First-principles data

Compound & Space group & Theory & Result \\
\hline
orthorhombic Ti & Fmmm, no. 69 & r²SCAN & CIELAB lightness L* 73; redness (a*) 6; color parameter b* -3; metric chroma C*$_{ab}$ 6 \\
hexagonal Ti$_{2}$CSe & P6$_{3}$/mmc, no. 194 & r²SCAN & average volume of titanium atoms by Bader partitioning 9.0 Å³; average volume of carbon atoms by Bader partitioning 14.0 Å³; average volume of selenium atoms by Bader partitioning 21.6 Å³ \\